Computed values

When the surface step AlH3* + NiCl2* → AlH3Cl* + NiCl* on the aluminum-terminated (100) face of NiAl is calculated with rev-vdW-DF2, the Ni–Cl distance in the transition state, breaking bond is 3.10 angstrom, the TS Al···Cl distance (bond formation) is 3.71 angstrom, the magnitude of the TS imaginary frequency with the slab atoms held fixed is 74 1/cm, the q_Bader(ads) at the TS is -3.70 e and the ZPE correction to the forward barrier is -0.02 eV.